Computed values

HgZn4Te5 [I-4m2, no. 119] (+3.6% [100]/[001] shear strain) was studied in PBEsol, where its min. optical phonon freq. at Γ (imag. as negative) equals 24.97 cm⁻¹.

BaAgZn2Ga [Imm2] (at 3 GPa) was studied in HSEsol+SOC, where its mean atomic volume equals 21.1 Å3/atom.

Sr2ZrPbO6 [R3, no. 146] was studied in HSEsol+SOC, where its computed electronic band gap equals 3.85 eV.

Zr2N [P42/mnm, no. 136] (same cell size and shape as Ti2N) was studied in HISS, where its computed electronic band gap equals 0.00 eV.

Zr3V3C5N [P4/mmm, no. 123] was studied in PBEsol, where its N(E) within ~0.4 eV of EF equals 0.531 states/eV per atom and its largest atomic spin magnetic moment equals 0.238 Bohr magnetons.

Within r2SCAN, BeHg4Se5 [I-4, no. 82] (ε_biax = +2% in the (001) plane) is found to have a cell parameter a of 9.583 Å, a c lattice constant of 5.824 Å, a crystal density of 7.490 g/cm^3, an average nearest-neighbor distance of 2.468 Å, a smallest first-neighbour distance of mercury of 2.670 Å and a longest center-to-vertex distance in the Hg coordination polyhedron of 2.730 Å.

Within PET-OMAD-S (machine-learned potential), alpha-ZrSi [Pnma] (remark: without LO-TO splitting) is found to have a highest-frequency Γ mode without LO–TO splitting of 392 cm⁻¹.

HfO2 [P42/nmc] was studied in PBEsol, where its cell parameter a equals 3.552 Å, its c lattice constant equals 5.131 Å, its crystal density equals 10.80 g/cm^3, its average nearest-neighbor distance equals 2.057 Å and its mean bond length at the Hf site for 4-fold coordination equals 2.057 Å. Experiment gives HfO2 (phase not stated) a density of 10.108 g/cm³ (X-ray diffraction).

Within PBEsol, RhB2 [Pmmn, no. 59] is found to have a mean atomic volume of 9.0 Å3/atom.

Within LDA, w-BN [P63mc, no. 186] ([1-100] axis strained by +2.4%, remaining dimensions unchanged) is found to have a computed electronic band gap of 5.04 eV. Experiment gives unstrained BN (hexagonal, P63/mmc) a band gap of 6.4 eV (approximate).

AlIn2GaS2Se4 [P1] was studied in r2SCAN, where its electron effective mass equals 0.21 m_0.

Within LDA, wurtzite GaP [P63mc, no. 186] is found to have a formation energy per atom of -0.40 eV/atom. Experiment gives GaP (sphalerite, F-43m) a formation enthalpy of -24.9 kcal/mol (298 K, from cell with black phosphorus, emf).